When RuAl [Pm-3m] (in shear on (123) along [-1-11], other stresses relaxed) is calculated with r²SCAN, the volume strain ε<sub>V</sub> under 1.4% applied shear strain is 0.0 %, the volume strain ε<sub>V</sub> under 3.5% applied shear strain is 0.1 %, the volume strain ε<sub>V</sub> under 7% applied shear strain is 0.2 %, the volume strain ε<sub>V</sub> under 10.5% applied shear strain is 0.5 %, the volume strain ε<sub>V</sub> under 14% applied shear strain is 0.8 % and the volume strain ε<sub>V</sub> under 17.5% applied shear strain is 1.2 %.

When SiC [P6<sub>3</sub>mc] (4H phase, sheared along [0001] on (11-20), remaining stresses zero) is calculated with r²SCAN (remark: past the first instability in r2SCAN), the volume strain ε<sub>V</sub> under 35% applied shear strain is -0.7 %, the volume strain ε<sub>V</sub> under 36.5% applied shear strain is -0.6 % and the volume strain ε<sub>V</sub> under 38.5% applied shear strain is 0.1 %.

We ran r²SCAN on an ordered alloy with B substituting for 1 of 6 Al atoms in AlN [P6<sub>3</sub>mc] (hexagonal wurtzite, P31m-symmetric Al<sub>5</sub>BN<sub>6</sub> cell with no net charge, shear deformation in the (10-10)[-12-10] system, otherwise stress-free) and found that its volume strain ε<sub>V</sub> under 19.2% applied shear strain is -0.9 % and its volume strain ε<sub>V</sub> under 20.1% applied shear strain is -0.9 %.

We ran r²SCAN on Si [Fd-3m] (uniaxial strain ε<sub>zz</sub>, z ⊥ (110), ε<sub>xx</sub> = ε<sub>yy</sub> = ε<sub>xy</sub> = 0) and found that its dilatation at 18% applied strain in tension is 18.0 %, its dilatation at 21% applied strain in tension is 21.0 %, its dilatation at 24% applied strain in tension is 24.0 %, its dilatation at 27% applied strain in tension is 27.0 %, its dilatation at 30% applied strain in tension is 30.0 % and its dilatation at 33% applied strain in tension is 33.0 %.

We ran r²SCAN on TiN [Fm-3m] (in compression along [100], other stresses relaxed) and found that its relative volume change at 0.8% compressive strain is -0.5 %, its relative volume change at 2% compressive strain is -1.3 %, its relative volume change at 4% compressive strain is -2.5 %, its relative volume change at 6% compressive strain is -3.6 %, its relative volume change at 8% compressive strain is -4.9 % and its relative volume change at 10% compressive strain is -5.9 %.

When Ge [Fd-3m] (biaxial tension, ε<sub>xx</sub> = ε<sub>yy</sub>, σ<sub>zz</sub> = 0, z ⊥ (110)) is calculated with r²SCAN, the relative volume change at 12% biaxial strain is 21.3 %, the relative volume change at 14% biaxial strain is 25.2 %, the relative volume change at 16% biaxial strain is 28.4 % and the relative volume change at 18% biaxial strain is 31.1 %.

We ran r²SCAN on LiTaO<sub>3</sub> [R3c] (LiNbO<sub>3</sub>-type phase, under pure shear stress on (01-12) along [0-111]) and found that its volume strain ε<sub>V</sub> under 19.2% applied shear strain is 2.2 % and its volume strain ε<sub>V</sub> under 21% applied shear strain is 7.0 %.

We ran r²SCAN on Ru [P63/mmc] (in tension along [10-11], other stresses relaxed) and found that its dilatation at 1% applied strain in tension is 0.5 %, its dilatation at 2.5% applied strain in tension is 1.3 %, its dilatation at 5% applied strain in tension is 2.5 %, its dilatation at 7.5% applied strain in tension is 3.7 %, its dilatation at 8.8% applied strain in tension is 4.1 % and its dilatation at 10% applied strain in tension is 4.5 %.

When Mo [Im-3m] (uniaxial strain ε<sub>zz</sub>, z ⊥ (111), ε<sub>xx</sub> = ε<sub>yy</sub> = ε<sub>xy</sub> = 0) is calculated with r²SCAN (remark: past the first instability in r2SCAN), the dilatation at 15% applied strain in tension is 15.0 %, the dilatation at 18% applied strain in tension is 18.0 %, the dilatation at 21% applied strain in tension is 21.0 %, the dilatation at 24% applied strain in tension is 24.0 %, the dilatation at 27% applied strain in tension is 27.0 % and the dilatation at 30% applied strain in tension is 30.0 %.

When Al [Fm-3m] (under a constant hydrostatic tension of 2 GPa, in tension along [100], other stresses relaxed, stress and strain counted from the hydrostatic state) is calculated with r²SCAN (remark: past the first instability in r2SCAN), the dilatation at 35% applied strain in tension is 24.0 %.

When CoSi2 [Fm-3m] (fluorite-type structure, in shear on (001) along [110], other stresses relaxed) is calculated with r²SCAN, the volume strain ε<sub>V</sub> under 1.4% applied shear strain is 0.0 %, the volume strain ε<sub>V</sub> under 3.5% applied shear strain is 0.0 %, the volume strain ε<sub>V</sub> under 7% applied shear strain is 0.1 % and the volume strain ε<sub>V</sub> under 10.5% applied shear strain is 0.3 %.

We ran r²SCAN on GaAs [F-43m] (under uniaxial tension along [110], all other stress components relaxed) and found that its dilatation at 1% applied strain in tension is 0.5 %, its dilatation at 2.5% applied strain in tension is 1.4 %, its dilatation at 5% applied strain in tension is 2.7 %, its dilatation at 7.5% applied strain in tension is 3.9 %, its dilatation at 10% applied strain in tension is 5.1 % and its dilatation at 12.5% applied strain in tension is 6.2 %.

We ran r²SCAN on TaN [Fm-3m] (in shear on (111) along [11-2], other stresses relaxed) (remark: in r2SCAN the structure is unstable, or nearly so, even before it's strained) and found that its volume strain ε<sub>V</sub> under 1.4% applied shear strain is 0.0 %, its volume strain ε<sub>V</sub> under 3.5% applied shear strain is 0.0 %, its volume strain ε<sub>V</sub> under 7% applied shear strain is 0.2 %, its volume strain ε<sub>V</sub> under 8.8% applied shear strain is 0.3 %, its volume strain ε<sub>V</sub> under 9.6% applied shear strain is 0.4 % and its volume strain ε<sub>V</sub> under 10.5% applied shear strain is 0.4 %.

We ran r²SCAN on NiAl [Pm-3m] ([111] tensile test under a steady hydrostatic tensile preload of 2 GPa, otherwise free to deform, stress and strain zeroed after preloading) (remark: past the first instability in r2SCAN) and found that its dilatation at 27.5% applied strain in tension is 14.8 % and its dilatation at 30% applied strain in tension is 15.9 %.

We ran r²SCAN on Ta [Im-3m] ((112)[-1-11] shear superimposed on a constant hydrostatic tensile stress of 2 GPa, other stress components relaxed, stress and strain relative to the hydrostatic state) (remark: past the first instability in r2SCAN) and found that its volume strain ε<sub>V</sub> under 17.5% applied shear strain is 0.8 %, its volume strain ε<sub>V</sub> under 19% applied shear strain is 0.9 %, its volume strain ε<sub>V</sub> under 21% applied shear strain is 1.1 % and its volume strain ε<sub>V</sub> under 24.5% applied shear strain is 1.4 %.

When Ir [Fm-3m] (uniaxial tension along [100] superimposed on a constant hydrostatic pressure of 8 GPa, other stress components relaxed, stress and strain relative to the hydrostatic state) is calculated with r²SCAN, the dilatation at 1% applied strain in tension is 0.4 %, the dilatation at 2.5% applied strain in tension is 1.1 %, the dilatation at 5% applied strain in tension is 2.3 %, the dilatation at 7.5% applied strain in tension is 3.6 % and the dilatation at 10% applied strain in tension is 4.9 %.

When WSi<sub>2</sub> [I4/mmm] (C11b crystal stretched along [100] under a constant background P = −2 GPa, stress and strain given as increments from the hydrostatic state, all other stress increments relaxed to zero) is calculated with r²SCAN, the dilatation at 1% applied strain in tension is 0.7 %, the dilatation at 2.5% applied strain in tension is 1.6 %, the dilatation at 5% applied strain in tension is 3.3 %, the dilatation at 7.5% applied strain in tension is 4.9 %, the dilatation at 10% applied strain in tension is 6.6 % and the dilatation at 12.5% applied strain in tension is 8.1 %.

We ran r²SCAN on Al2O3 [R-3c] (corundum-type structure, in tension along [2-1-10], other stresses relaxed) and found that its dilatation at 1% applied strain in tension is 0.5 %, its dilatation at 2.5% applied strain in tension is 1.4 %, its dilatation at 5% applied strain in tension is 3.0 %, its dilatation at 7.5% applied strain in tension is 4.6 %, its dilatation at 10% applied strain in tension is 6.3 % and its dilatation at 12.5% applied strain in tension is 8.0 %.

We ran r²SCAN on BaTiO<sub>3</sub> [P4mm] (tetragonal perovskite structure, in shear on (001) along [010], other stresses relaxed) (remark: in r2SCAN the structure is unstable, or nearly so, even before it's strained) and found that its volume strain ε<sub>V</sub> under 1.4% applied shear strain is 0.4 %, its volume strain ε<sub>V</sub> under 1.92% applied shear strain is 0.5 %, its volume strain ε<sub>V</sub> under 2.4% applied shear strain is 0.6 %, its volume strain ε<sub>V</sub> under 3.5% applied shear strain is 0.7 %, its volume strain ε<sub>V</sub> under 7% applied shear strain is 1.6 % and its volume strain ε<sub>V</sub> under 10.5% applied shear strain is 3.1 %.

When Nb [Im-3m] (in tension along [100], other stresses relaxed) is calculated with r²SCAN, the dilatation at 1% applied strain in tension is 0.3 %, the dilatation at 2.5% applied strain in tension is 0.8 % and the dilatation at 5% applied strain in tension is 1.7 %.

We ran r²SCAN on W [Im-3m] (sheared along [100] on (001), cell otherwise free to relax) and found that its volume strain ε<sub>V</sub> under 1.4% applied shear strain is 0.0 %, its volume strain ε<sub>V</sub> under 3.5% applied shear strain is 0.1 %, its volume strain ε<sub>V</sub> under 7% applied shear strain is 0.3 %, its volume strain ε<sub>V</sub> under 10.5% applied shear strain is 0.6 %, its volume strain ε<sub>V</sub> under 14% applied shear strain is 1.1 % and its volume strain ε<sub>V</sub> under 17.5% applied shear strain is 1.7 %.

When WC [P-6m2] (WC-type phase, stretched in the [2-1-10] direction under uniaxial stress conditions) is calculated with r²SCAN, the dilatation at 15% applied strain in tension is 7.9 %, the dilatation at 17.5% applied strain in tension is 9.1 %, the dilatation at 20% applied strain in tension is 10.3 %, the dilatation at 22.5% applied strain in tension is 11.2 %, the dilatation at 25% applied strain in tension is 11.5 % and the dilatation at 27.5% applied strain in tension is 11.9 %.